Simulation summary

| Formula | Space group | Case | Theory | ΔH_f [eV atom⁻¹] | measured |
|---|---|---|---|---|---|
| In2GeSe5 | #62 | - | r2SCAN+rVV10 | -0.41 | - |
| MgGaAt5 | #12 | - | r2SCAN+rVV10 | -0.56 | - |
| Hf2TiVAs2 | #115 | - | DFT (r2SCAN) | -0.94 | - |
| W17Sb8 | #164 | treated as non-magnetic | r2SCAN+rVV10 | 0.23 | - |
| Hf2Se5 | #12 | - | r2SCAN+rVV10 | -1.32 | - |
| high-pressure delta-V2O5 | - | - | r2SCAN+U | -2.25 | V2O5 (Pmmn): formation enthalpy = -370.6 kcal/mol, or -2.296 eV/atom (298.15 K) |
| Sr2Nb5O9 | #123 | - | DFT (r2SCAN) | -2.79 | - |
| InGe2 | P-3m1 | - | DFT (r2SCAN) | 0.04 | - |
| Ta2VC2 | R-3m | - | DFT (r2SCAN) | -0.62 | - |
| V3Se5 | P-1 | - | r2SCAN+rVV10 | -0.96 | - |
| Bi3InTe6 | P3m1 | no spin | r2SCAN+rVV10 | -0.29 | - |
| Si4O8(O2) | #1 | - | r2SCAN+rVV10 | -2.57 | - |
| Bi2Zn2Mn3In4Te7Se | #25 | - | r2SCAN+rVV10 | -0.39 | - |
| Co2Pd7Te6 | #5 | - | DFT (r2SCAN) | -0.27 | - |
| Sc2Ge5 | Pmmn | - | DFT (r2SCAN) | -0.47 | - |
| Ba2MnAlN3 | #186 | - | DFT (r2SCAN) | -0.79 | - |
| Ga5Ge2 | #14 | - | DFT (r2SCAN) | 0.02 | - |
| GaCrGeS5 | #2 | - | r2SCAN+rVV10 | -0.70 | - |
| YFe3Co2 | P6/mmm | - | DFT (r2SCAN) | -0.09 | - |
| Mn2Co5Sn | #65 | - | DFT (r2SCAN) | -0.08 | - |
| Cr5Si3 | P63/mcm | - | DFT (PBEsol) | -0.30 | Cr5Si3 (I4/mcm): formation enthalpy = -280 kJ/mol, or -0.363 eV/atom (298 K) |
| NiTeO3 | Pnma | - | DFT (r2SCAN) | -1.09 | - |
| Co2Au2O5 | C2/m | - | r2SCAN+U | -0.65 | - |
| Te2S | #144 | - | r2SCAN+rVV10 | 0.06 | - |